WC gives NiPtAl4 (P4/mmm) (remark: doubtful: it includes the strain energy of another functional's geometry) an energy of mixing from PtAl2 and NiAl2 in the Fm-3m structure of 5.931 meV/atom.